At the HSE06 level, Li3Pa3USe8 (R-3m) shows a calculated bandgap of 0.00 eV.

According to r²SCAN, tetragonal SrNiSn (P4/nmm) has a reflectivity at 450 nm of 41 %, a reflectivity at 550 nm of 44 %, a reflectivity at 633 nm of 48 % and a reflectivity at 650 nm of 48 %.

At the r²SCAN level, tetragonal Y$_3$RhCu$_2$ (P4/mmm) shows an E$_{form}$ of -0.43 eV per atom.

According to r²SCAN, monoclinic Ta$_8$NbW$_2$ (C2/m) has a minimum tantalum–tungsten bond distance d$_{min}$ of 2.75 Å and a minimum tantalum–niobium bond distance d$_{min}$ of 2.78 Å.

At the r²SCAN level, Pd2B (Pnnm) shows an average atomic basin volume of palladium from Bader analysis of 15.8 Å³ and an average atomic basin volume of boron from Bader analysis of 6.5 Å³.

At the r²SCAN level, monoclinic La$_3$Ru$_2$Al$_3$ (C2/m) shows a volume per atom of 23.9 Å3/atom.

At the r²SCAN level, monoclinic Pd$_3$SbAs (C2/m) shows an average atomic basin volume of palladium from Bader analysis of 17.4 Å³, an average atomic basin volume of antimony from Bader analysis of 20.8 Å³ and an average atomic basin volume of arsenic from Bader analysis of 17.3 Å³.

According to r²SCAN, hexagonal TaNiIr (P6$_3$/mmc) has a wavelength of the dip in reflectivity of 580 nm and a reflectivity at the dip wavelength of 42 %.